Calculated properties

With PBEsol, we obtain for Sc$_3$Al$_2$N$_5$ (R$\bar{3}$m) a mass per unit volume of 4.278 g/cm3, an average nearest-neighbor distance ⟨d$_{NN}$⟩ of 2.146 Å, a unit cell dimension a of 3.053 Å, a cell length c of 37.34 Å and a ⟨d⟩ from the Al site to its 6 NNs of 2.099 Å.
Calculations on Al$_4$PAs$_3$ (Cm) (Cm configuration, 46% heteroatomic pairs) with PBE yield a mass per unit volume of 3.306 g/cm3, an average nearest-neighbor distance ⟨d$_{NN}$⟩ of 2.432 Å, a unit cell dimension a of 13.90 Å, a cell parameter along the b axis of 8.025 Å, a cell length c of 6.948 Å and a lattice angle β of the conventional cell of 109.5 degrees.
Calculations on Al$_4$SbAs$_3$ (P3m1) with PBEsol yield a mass per unit volume of 3.864 g/cm3, an average nearest-neighbor distance ⟨d$_{NN}$⟩ of 2.488 Å, a unit cell dimension a of 4.091 Å and a ⟨d⟩ from the Al site to its 4 NNs of 2.514 Å.
With PBE, we obtain for BAlP$_2$ (P3m1) a mass per unit volume of 2.568 g/cm3, an average nearest-neighbor distance ⟨d$_{NN}$⟩ of 2.093 Å, a unit cell dimension a of 3.519 Å, a cell length c of 6.015 Å and a ⟨d⟩ from the B site to its 4 NNs of 2.090 Å.
With PBE, we obtain for BaCaZr$_2$O$_6$ (P4/mmm) a mass per unit volume of 5.176 g/cm3, an average nearest-neighbor distance ⟨d$_{NN}$⟩ of 2.262 Å, a unit cell dimension a of 5.916 Å, a cell length c of 4.178 Å and a ⟨d⟩ from the Zr site to its 6 NNs of 2.091 Å.
Calculations on InBNSb (R3m) with PBEsol yield a mass per unit volume of 6.332 g/cm3, an average nearest-neighbor distance ⟨d$_{NN}$⟩ of 1.888 Å, a unit cell dimension a of 3.622 Å, a cell length c of 18.10 Å and a ⟨d⟩ from the In site to its 3 NNs of 2.226 Å.
With PBEsol, we obtain for Cu$_3$Zn (Pm$\bar{3}$m) a mass per unit volume of 8.980 g/cm3, an average nearest-neighbor distance ⟨d$_{NN}$⟩ of 2.558 Å, a unit cell dimension a of 3.618 Å and a ⟨d⟩ from the Cu site to its 12 NNs of 2.558 Å.
With PBE, we obtain for ZnHg3Se4 (P-43m) a mass per unit volume of 7.073 g/cm3, an average nearest-neighbor distance ⟨d$_{NN}$⟩ of 2.584 Å, a unit cell dimension a of 6.134 Å and a ⟨d⟩ from the Hg site to its 4 NNs of 2.709 Å.
Calculations on Sc$_2$YN$_3$ (I4/mmm) with PBE yield a mass per unit volume of 4.812 g/cm3, an average nearest-neighbor distance ⟨d$_{NN}$⟩ of 2.233 Å, a unit cell dimension a of 3.308 Å, a cell length c of 13.93 Å and a ⟨d⟩ from the Y site to its 6 NNs of 2.360 Å.
With LDA, we obtain for GeTiO4 (P21) (remark: doubtful) a mass per unit volume of 3.152 g/cm3, a unit cell dimension a of 5.502 Å, a cell parameter along the b axis of 4.895 Å and a cell length c of 7.218 Å.
Calculations on Ba$_2$PbHfO$_6$ (P4/mmm) with PBE yield a mass per unit volume of 8.064 g/cm3, an average nearest-neighbor distance ⟨d$_{NN}$⟩ of 2.286 Å, a unit cell dimension a of 4.272 Å, a cell length c of 8.533 Å and a ⟨d⟩ from the Hf site to its 6 NNs of 2.111 Å.
With PBE, we obtain for ferroelectric lithium metaniobate (R3c) (initial symmetry R3c) a mass per unit volume of 4.516 g/cm3, an average nearest-neighbor distance ⟨d$_{NN}$⟩ of 1.924 Å, a unit cell dimension a of 5.186 Å, a cell length c of 14.01 Å and a minimum Nb–neighbor distance d$_{min}$ of 1.885 Å. In the lab, it shows a density of 4.7 g/cm³ (point group 3m, single crystal) and a = 5.147, c = 13.856 Å (hexagonal axes).
Calculations on rock-salt hafnium(III) nitride (biaxially strained by -2.4% in the (001) plane) with PBEsol yield a mass per unit volume of 14.70 g/cm3, an average nearest-neighbor distance ⟨d$_{NN}$⟩ of 2.191 Å, a smallest first-neighbour distance of nitrogen of 2.191 Å, a longest center-to-vertex distance in the N coordination polyhedron of 2.264 Å and a strain perpendicular to the (001) plane of 0.854 %. Experiment gives unstrained HfN (Fm-3m) a density of 13.8 g/cm³.
With PBEsol, we obtain for rock-salt silver monochloride (Fm$\bar{3}$m) (biaxially strained by -1.5% in the (110) plane) a mass per unit volume of 5.936 g/cm3, an average nearest-neighbor distance ⟨d$_{NN}$⟩ of 2.682 Å, a smallest first-neighbour distance of silver of 2.682 Å, a longest center-to-vertex distance in the Ag coordination polyhedron of 2.735 Å and a strain perpendicular to the (110) plane of 2.391 %. In experiments on unstrained AgCl (Fm-3m), the density is 5.56 g/cm³ (single crystal, 293 K).
Calculations on B1 lithium hydride (biaxially strained by +2% in the (001) plane) with PBEsol yield a mass per unit volume of 0.808 g/cm3, an average nearest-neighbor distance ⟨d$_{NN}$⟩ of 1.981 Å, a smallest first-neighbour distance of lithium of 1.981 Å, a longest center-to-vertex distance in the Li coordination polyhedron of 2.030 Å and a strain perpendicular to the (001) plane of -0.472 %. Experiment gives unstrained LiH (Fm-3m) a density of 0.78 g/cm³ (288 to 293 K).
With PBEsol, we obtain for Mn$_3$Co$_2$Ni (Cmmm) a mass per unit volume of 8.300 g/cm3, an average nearest-neighbor distance ⟨d$_{NN}$⟩ of 2.444 Å, a unit cell dimension a of 3.997 Å, a cell parameter along the b axis of 11.98 Å, a cell length c of 2.852 Å and a ⟨d⟩ from the Mn site to its 14 NNs of 2.617 Å.
Calculations on CdBi$_2$ (I4$_1$22) with PBEsol yield a mass per unit volume of 8.857 g/cm3, an average nearest-neighbor distance ⟨d$_{NN}$⟩ of 2.941 Å, a unit cell dimension a of 8.734 Å, a cell length c of 5.214 Å and a ⟨d⟩ from the Bi site to its 4 NNs of 2.989 Å.
Calculations on FeNi$_2$O$_4$ (Fd$\bar{3}$m) (biaxially strained by -2.25% in the (001) plane) with PBEsol (remark: doubtful) yield a mass per unit volume of 6.256 g/cm3, an average nearest-neighbor distance ⟨d$_{NN}$⟩ of 1.825 Å, a smallest first-neighbour distance of nickel of 1.943 Å, a longest center-to-vertex distance in the Ni coordination polyhedron of 1.996 Å and a strain perpendicular to the (001) plane of 3.396 %.
With PBE, we obtain for BaZrTe$_3$ (P6$_3$/mmc) a mass per unit volume of 5.809 g/cm3, an average nearest-neighbor distance ⟨d$_{NN}$⟩ of 3.106 Å, a unit cell dimension a of 7.786 Å, a cell length c of 6.658 Å and a ⟨d⟩ from the Te site to its 2 NNs of 2.909 Å.
With PBE, we obtain for ZrTi2Zn2Sn2 (Fmmm) a mass per unit volume of 7.029 g/cm3, an average nearest-neighbor distance ⟨d$_{NN}$⟩ of 2.756 Å, a unit cell dimension a of 5.597 Å, a cell parameter along the b axis of 9.584 Å, a cell length c of 9.779 Å and a ⟨d⟩ from the Zn site to its 9 NNs of 2.794 Å.
Calculations on Bi (elemental bismuth) (Fm$\bar{3}$m) with PBEsol yield a mass per unit volume of 11.51 g/cm3, an average nearest-neighbor distance ⟨d$_{NN}$⟩ of 3.493 Å, a unit cell dimension a of 4.940 Å and a minimum Bi–neighbor distance d$_{min}$ of 3.493 Å. When Bi (phase not stated) is measured, the density is 9.8 g/cm³ (solid phase).
With r2SCAN, we obtain for NbTi$_4$N$_5$ (R$\bar{3}$m) a mass per unit volume of 6.049 g/cm3, an average nearest-neighbor distance ⟨d$_{NN}$⟩ of 2.122 Å, a unit cell dimension a of 3.007 Å, a cell length c of 37.28 Å and a ⟨d⟩ from the Nb site to its 6 NNs of 2.210 Å.
Calculations on Ca3Cu8 (Im-3m) with r2SCAN yield a mass per unit volume of 5.659 g/cm3, an average nearest-neighbor distance ⟨d$_{NN}$⟩ of 2.601 Å, a unit cell dimension a of 9.036 Å and a mean distance between the Cu site and its first-shell neighbors of 2.738 Å.
With PBE, we obtain for RuCuAl$_2$ (P4/mmm) a mass per unit volume of 6.714 g/cm3, an average nearest-neighbor distance ⟨d$_{NN}$⟩ of 2.589 Å, a unit cell dimension a of 3.073 Å, a cell length c of 5.724 Å and a ⟨d⟩ from the Ru site to its 8 NNs of 2.576 Å.
Calculations on SbSn$_2$ (P2) with PBEsol yield a mass per unit volume of 7.279 g/cm3, an average nearest-neighbor distance ⟨d$_{NN}$⟩ of 3.044 Å, a unit cell dimension a of 3.145 Å, a cell parameter along the b axis of 25.23 Å, a cell length c of 4.408 Å and a lattice angle β of the conventional cell of 110.5 degrees.
With r2SCAN, we obtain for CaCO$_3$ (calcium carbonate) (P321) a mass per unit volume of 2.678 g/cm3, an average nearest-neighbor distance ⟨d$_{NN}$⟩ of 1.506 Å, a unit cell dimension a of 4.994 Å, a cell length c of 8.619 Å and a minimum Ca–neighbor distance d$_{min}$ of 2.358 Å. Measurements on CaCO3 (calcite, R-3c) find a density of 2.71 g/cm³ (at STP).
With PBE+D3(BJ), we obtain for BiGaTa$_2$Se$_8$ (P2) a mass per unit volume of 7.152 g/cm3, an average nearest-neighbor distance ⟨d$_{NN}$⟩ of 2.545 Å, a unit cell dimension a of 5.879 Å, a cell parameter along the b axis of 7.922 Å, a cell length c of 6.345 Å and a lattice angle β of the conventional cell of 91.56 degrees.
With PBE+D3(BJ), we obtain for NbSnS$_4$ (P$\bar{6}$m2) a mass per unit volume of 4.701 g/cm3, an average nearest-neighbor distance ⟨d$_{NN}$⟩ of 2.537 Å, a unit cell dimension a of 3.442 Å, a cell length c of 11.70 Å and a ⟨d⟩ from the Sn site to its 6 NNs of 2.575 Å.
Calculations on Tl$_4$SnS$_4$ (P$\bar{4}$3m) with PBEsol yield a mass per unit volume of 6.880 g/cm3, an average nearest-neighbor distance ⟨d$_{NN}$⟩ of 2.747 Å, a unit cell dimension a of 6.357 Å and a ⟨d⟩ from the Tl site to its 7 NNs of 3.246 Å. When Tl4SnS4 (monoclinic, P21/c) is measured, the density is 6.8 g/cm³ (calculated from X-ray cell).
Calculations on Li$_8$TaO$_6$ (R$\bar{3}$) with PBE yield a mass per unit volume of 4.156 g/cm3, an average nearest-neighbor distance ⟨d$_{NN}$⟩ of 1.936 Å, a unit cell dimension a of 5.450 Å, a cell length c of 15.49 Å and a ⟨d⟩ from the Ta site to its 6 NNs of 2.092 Å.
Calculations on ZrO$_2$ (zirconium(IV) oxide) (Fm$\bar{3}$m) with LDA yield a mass per unit volume of 6.520 g/cm3, an average nearest-neighbor distance ⟨d$_{NN}$⟩ of 2.168 Å, a unit cell dimension a of 5.007 Å and a ⟨d⟩ from the Zr site to its 8 NNs of 2.168 Å. Measurements on it find a density of 5.89 g/cm³ (cubic, single crystal) and a = 5.08 Å (fluorite).
With PBEsol, we obtain for Co3SeSi2S (R3m) a mass per unit volume of 6.353 g/cm3, an average nearest-neighbor distance ⟨d$_{NN}$⟩ of 2.220 Å, a unit cell dimension a of 5.041 Å, a cell length c of 12.26 Å and a mean distance between the Si site and its first-shell neighbors of 2.511 Å.